Calculated properties

formula  case  functional  Br–Br bond length [Å]  interatomic distance of the Br-Al bond (adsorbate to substrate) [Å]  vertical position with respect to the top non-H surface atom prior to adsorption [Å]
bare α-Al2O3(0001)  Br atom (bonded to Br, and to Al of the surface) of intact adsorbed Br2, coverage 0.73 per nm²  r2SCAN+rVV10  2.36  2.51  2.3